Computed values

When the reaction Si-N + CH3OH → Si-OCH3 + H-N of one molecule with one Si-N bond in hydrogenated amorphous SiCN with 39 atomic percent hydrogen (simulated as Si36N22C28H54) (single site chosen for a low-energy product: bond length 1.79 Å, Si under attack bound to 4 N, departing N bound to 3 Si with angles of 112° and 127° to that bond) is calculated with r2SCAN on r2SCAN+rVV10 geometries (remark: not checked against measurements; the glass is a bond-switching model), the energy of the molecular precursor state relative to the gas-phase molecule plus the empty glass is -0.21 eV.
When the reaction Si-CH3 + H2O → Si-OH + CH4 of one molecule with one Si-CH3 bond in porous OSG (SiCOH) network of composition Si27C18O45H54 with three Si atoms for every two methyl groups (one bond chosen for product stability, 1.84 Å long, coordination 3 O + 1 C at the attacked Si and 3 H + 1 Si at the leaving C, angles to the bond at that C 110°, 111°, 111°) is calculated with PBE0-D3(BJ) on r2SCAN+rVV10 geometries (remark: not checked against measurements; the glass is a bond-switching model), the energy of the molecular precursor state relative to the gas-phase molecule plus the empty glass is -0.14 eV.